Q: What does r2SCAN on HSE06 geometries give for Lu on Hf's site next to Ta on Hf's site in monoclinic HfO2 in P21/c (charge -1, spin 1/2, about C1 symmetry, nucleus: O with 1 Hf at 2.00 Å, 1 Ta at 2.02 Å and 1 Lu at 2.25 Å, 2.02 Å from the atom with the most spin)?
A: The ¹⁷O NQCC is -1.67 MHz and the net spin within the atom's Voronoi cell is 0.038 electrons.

Task: estimate the PBEsol on HSE06 geometries result for a Ga(Hf)-N(O) pair in ordered Hf0.5Zr0.5O2 in Pc (polar orthorhombic phase, Hf and Zr in alternate (001) planes, charge -1, spin 1/2, on the O site with 2 Hf and 1 Zr at a mean 2.11 Å, about C1 symmetry, nucleus: O with 1 Hf at 2.00 Å, 1 Ga at 2.10 Å and 1 Zr at 2.11 Å, 2.7 Å from the atom with the most spin) (remark: this charge is never the stable one; the sign means little, as η is near 1).
Answer: ¹⁷O NQCC -1.71 MHz

Q: What does r2SCAN on HSE06 geometries give for a C(Al)-Zn(Al) pair in α-aluminum oxide (charge -1, spin 1/2, about C1 symmetry, nucleus: O with 1 C at 1.40 Å and 3 Al at 1.97 to 2.12 Å, 1.4 Å from the atom with the most spin)?
A: The ¹⁷O NQCC is -8.64 MHz and the net spin within the atom's Voronoi cell is 0.059 electrons.

Q: What does r2SCAN on HSE06 geometries give for a Ge(Y)-V(O) pair in bixbyite yttria (charge 0, spin 1/2, on the Y site with 6 O at a mean 2.28 Å, about C1 symmetry, nucleus: O with 4 Y at 2.21 to 2.35 Å, 3.86 Å from the atom with the most spin) (remark: this charge is never the stable one; the sign means little, as η is near 1)?
A: The ¹⁷O NQCC is 0.87 MHz.

Q: What does r2SCAN on HSE06 geometries give for Pb(Mg) in MgO (magnesium oxide) in Fm-3m (charge +1, spin 1/2, about Oh symmetry, nucleus: O with 5 Mg at 2.02 to 2.16 Å and 1 Pb at 2.24 Å, 2.24 Å from the atom with the most spin, mean of 6 alike)?
A: The ¹⁷O NQCC is -1.65 MHz and the net spin within the atom's Voronoi cell is 0.109 electrons.

Task: estimate the r2SCAN on HSE06 geometries result for a Ga(In)-Zn(In) pair in cubic indium(III) oxide (charge 0, spin 1/2, on the In site with 6 O at a mean 2.18 Å and the In site with 6 O at a mean 2.19 Å, about C1 symmetry, nucleus: O with 1 Ga at 1.97 Å and 2 In at 2.20 to 2.23 Å, 2.74 Å from the atom with the most spin) (remark: a lower, rearranged state exists).
Answer: ¹⁷O NQCC -2.43 MHz and net spin within the atom's Voronoi cell 0.068 electrons

Q: What does r2SCAN on HSE06 geometries give for a Li(Ga)-Ti(Ga) pair in β-gallium(III) oxide (charge +1, spin 1, on the Ga site with 4 O at a mean 1.84 Å and the Ga site with 6 O at a mean 2.00 Å, about C1 symmetry, nucleus: O with 2 Ga at 1.89 to 2.01 Å and 1 Li at 1.93 Å, with the most spin)?
A: The ¹⁷O NQCC is -10.7 MHz and the net spin within the atom's Voronoi cell is 0.746 electrons.

Task: estimate the r2SCAN on HSE06 geometries result for a F(O)-Hf(Si) pair in low quartz (silica) (charge 0, spin 1/2, about C1 symmetry, nucleus: O with 2 Si at 1.62 Å, 1.62 Å from the atom with the most spin, the lower in isotropic coupling's size of 2 such) (remark: this charge is never the stable one).
Answer: ¹⁷O NQCC -5.31 MHz and net spin within the atom's Voronoi cell 0.028 electrons

Q: What does r2SCAN on HSE06 geometries give for a La(Zr)-V(O) pair in monoclinic zirconium dioxide (charge +2, spin 1/2, on the O site with 3 Zr at a mean 2.09 Å, about C1 symmetry, nucleus: O with 3 Zr at 2.04 to 2.16 Å, 2.77 Å from the atom with the most spin)?
A: The ¹⁷O NQCC is -1.02 MHz and the net spin within the atom's Voronoi cell is 0.053 electrons.

Task: estimate the r2SCAN on HSE06 geometries result for an Ag(Zn)-Mg(Zn) pair in zincite (zinc oxide) (charge 0, spin 1/2, about C1 symmetry, nucleus: O with 3 Zn at 1.94 Å and 1 Ag at 2.29 Å, 2.29 Å from the atom with the most spin).
Answer: ¹⁷O NQCC 1.06 MHz and net spin within the atom's Voronoi cell 0.075 electrons

Q: What does DD-PBE0 on HSE06 geometries give for Cu(Hf) in zircon-type hafnium silicate (charge +1, spin 2, about C1 symmetry, nucleus: O with 1 Si at 1.63 Å, 1 Cu at 1.97 Å and 1 Hf at 2.28 Å, 1.97 Å from the atom with the most spin) (remark: a lower, rearranged state exists; the sign means little, as η is near 1)?
A: The ¹⁷O NQCC is 4.77 MHz.

Task: estimate the r2SCAN on HSE06 geometries result for Ir on Ti's site in tetragonal SrTiO3 in I4/mcm (charge +2, spin 3/2, about C1 symmetry, nucleus: O with 1 Ir at 1.89 Å, 1 Ti at 2.13 Å and 2 Sr at 2.72 to 2.76 Å, 1.89 Å from the atom with the most spin) (remark: some of the distortion may be the host's own).
Answer: ¹⁷O NQCC -4.87 MHz and net spin within the atom's Voronoi cell 0.239 electrons

Q: What does r2SCAN on HSE06 geometries give for an O(P)-O(P) pair in zinc-blende indium phosphide (charge +1, spin 1/2, about Cs symmetry, nucleus: O with 4 In at 2.27 to 2.43 Å, part of the defect, 2.43 Å from the atom with the most spin) (remark: this charge is never the stable one)?
A: The ¹⁷O NQCC is 1.49 MHz and the net spin within the atom's Voronoi cell is 0.084 electrons.

Q: What does r2SCAN on HSE06 geometries give for an Al(Ge)-Si(Ge) pair in rutile germania (charge 0, spin 1/2, about Cs symmetry, nucleus: O with 1 Si at 1.78 Å and 2 Ge at 1.90 to 1.95 Å, 2.54 Å from the atom with the most spin, mean of 2 alike)?
A: The ¹⁷O NQCC is 6.59 MHz and the net spin within the atom's Voronoi cell is 0.040 electrons.